First-principles data

GGA-PBEsol predicts that InAlS₃ (P6₃/mmc) has a C13 of 47.45 GPa, a C33 of 162.3 GPa and a C44 of 43.76 GPa. GGA-PBEsol gives HfTaC₂ (P4/mmm) (at the lattice parameters of VTaC₂) a C13 of 186.2 GPa, a C33 of 1196 GPa and a C44 of 221.9 GPa. GGA-PBE predicts that HfWC₂ (P4/mmm) (at the lattice parameters of HfNbC₂) has a C13 of 94.21 GPa, a C33 of 555.4 GPa, a C44 of 164.1 GPa, a Poisson's ratio νH in the Hill approximation of 0.211, a polycrystalline longitudinal sound velocity of 5.945 km s⁻¹ and a transverse acoustic velocity vT in polycrystalline form of 3.597 km s⁻¹. LDA predicts that HgZn₃S₂Se₂ (P3m1) has a C13 of 47.43 GPa, a C33 of 136.6 GPa, a C44 of 23.04 GPa, a Poisson's ratio νH in the Hill approximation of 0.333, a polycrystalline longitudinal sound velocity of 4.279 km s⁻¹ and a transverse acoustic velocity vT in polycrystalline form of 2.139 km s⁻¹. GGA-PBEsol gives In3As2Sb (P3m1) (remark: doubtful) a C13 of 29.10 GPa, a C33 of 94.48 GPa and a C44 of 21.08 GPa. GGA-PBEsol gives Cd₆S₂Se₃Te (P31m) a C13 of 38.46 GPa, a C33 of 84.45 GPa and a C44 of 13.19 GPa. GFN1-xTB (tight binding) gives PbSi₃C₄ (P3m1) a C13 of 74.71 GPa, a C33 of 382.1 GPa and a C44 of 87.15 GPa. r2SCAN+D3(BJ)-ATM gives ScAlO₃ (R3c) a C13 of 100.8 GPa, a C33 of 264.3 GPa, a C44 of 111.4 GPa, a Poisson's ratio νH in the Hill approximation of 0.263, a polycrystalline longitudinal sound velocity of 9.181 km s⁻¹ and a transverse acoustic velocity vT in polycrystalline form of 5.205 km s⁻¹. In the lab, ScAlO3 (perovskite, Pnma) shows a longitudinal speed of sound of 10.08 km/s (isotropic aggregate value) and a transverse speed of sound of 5.72 km/s (isotropic aggregate value).